r2SCAN meta-GGA run on InGaZnO4 in a low-density amorphous state at 4.75 g/cm³, O atom (bonded to 2 In and 1 Zn at 1.91 to 2.10 Å), defect-free quenched configuration #7 (remark: such values missed their lab check; a learned potential made the glass) finished: quadrupole coupling C_Q of ¹⁷O = 4.74 MHz, field-gradient asymmetry η = 0.27